Calculated properties

Within r2SCAN meta-GGA, AlMn2Ni5 in Fmmm is found to have a formation energy per atom of -0.31 eV per atom. Within r2SCAN meta-GGA, In2La5Rh in Pbam is found to have a formation energy per atom of -0.59 eV per atom. Within r2SCAN meta-GGA, BBaPt2 in Ima2 is found to have a formation energy per atom of -0.75 eV per atom. GaHoNi in Pnma was studied in r2SCAN meta-GGA, where its formation energy per atom equals -0.69 eV per atom. BiMoNaO8W in I-4 was studied in r2SCAN meta-GGA, where its formation energy per atom equals -2.10 eV per atom. La5P2Si2 in Cmce was studied in r2SCAN+rVV10, where its formation energy per atom equals -1.20 eV per atom. Within r2SCAN meta-GGA, AuLa2Si3Zn4 in P-4m2 is found to have a formation energy per atom of -0.53 eV per atom. AgIn2Pt9 in P4/mmm was studied in r2SCAN meta-GGA, where its formation energy per atom equals -0.27 eV per atom. Within r2SCAN+rVV10, Cl6KMgSc in P-31c is found to have a formation energy per atom of -2.39 eV per atom. Within r2SCAN meta-GGA, AgAu3Sr4 in Pmm2 is found to have a formation energy per atom of -0.69 eV per atom. Within r2SCAN meta-GGA, Ru3Al2Si in Cmmm is found to have a formation energy per atom of -0.76 eV per atom. Within r2SCAN+U+rVV10, Br6CrMn in C2/m is found to have a formation energy per atom of -0.89 eV per atom. RuSi2TaY2 in P-4m2 was studied in r2SCAN meta-GGA, where its formation energy per atom equals -0.72 eV per atom. C5H5NICl in P-1 was studied in r2SCAN+rVV10, where its formation energy per atom equals -0.10 eV per atom. Al5LaPd in P4/mmm was studied in r2SCAN meta-GGA, where its formation energy per atom equals -0.48 eV per atom. Within r2SCAN meta-GGA, NTi3V3 in Fd-3m is found to have a formation energy per atom of -0.55 eV per atom.